gaseous Cu(iPr-amd), 10 Pa in 100 Pa of N2, iPr-amd: N,N'-diisopropylacetamidinate by unimolecular rate theory on CCSD(T)//PBE0-D3(BJ) (remark: the same calculation in ωB97M-V missed its lab check on main-group rates; the vapour is mostly oligomers, which may decompose faster; faster routes may be missing) → log10 of the total one-step unimolecular decomposition rate by way of monomers in s⁻¹ (100 °C) -21.2, log10 of the total one-step unimolecular decomposition rate by way of monomers in s⁻¹ (200 °C) -10.9, log10 of the total one-step unimolecular decomposition rate by way of monomers in s⁻¹ (300 °C) -4.9, log10 of the total one-step unimolecular decomposition rate by way of monomers in s⁻¹ (400 °C) -0.8, temperature at which the total one-step unimolecular decomposition rate by way of monomers reaches 0.01 s⁻¹ 365 °C
gaseous BH3, at 10 Pa with 100 Pa N2 as the bath gas by unimolecular rate theory on PBE0-D3(BJ) (remark: the same calculation in ωB97M-V missed its lab check on main-group rates; the vapour is mostly oligomers, which may decompose faster; faster routes may be missing) → log10 of the total one-step unimolecular decomposition rate by way of monomers in s⁻¹ (100 °C) -48.2, log10 of the total one-step unimolecular decomposition rate by way of monomers in s⁻¹ (200 °C) -34.6, log10 of the total one-step unimolecular decomposition rate by way of monomers in s⁻¹ (300 °C) -25.7, log10 of the total one-step unimolecular decomposition rate by way of monomers in s⁻¹ (400 °C) -19.4